DFT results

[r2SCAN molecular dynamics] Si(100)-(2×1) surface with one OH and one H per dimer (all OH on one side of the dimer row) after substitution of F for OH at 0.8 sites/nm², recoil ejection of F from the surface, F atom 0.59 Å below the topmost atom, with 1 F-Si bond to the surface, 6.737 eV recoil along the outward surface normal, 1.18 nm² cell, 0 K, single trajectory: F restoring force (t = 6.8 fs) = 3.69 eV/Å, F restoring force (t = 14.87 fs) = 2.89 eV/Å, F restoring force (t = 23.87 fs) = 2.03 eV/Å, F restoring force (t = 34.37 fs) = 1.14 eV/Å, F restoring force (t = 49.37 fs) = 0.50 eV/Å, F restoring force (t = 64.37 fs) = 0.21 eV/Å